DFT results

* Hf0.5Zr0.5O2 (polar orthorhombic Pca2₁) doped with Ca on 3.12% of the cation sublattice and charge-balanced by vacancies on 1.56% of O sites, (001) film, -1% epitaxial strain, one Zr16Hf15CaO63 SQS supercell: r²SCAN+rVV10 mean Z* of Ca 2.55 e, mean Z* of Hf 5.22 e, mean Z* of Zr 5.30 e, mean Z* of O -2.63 e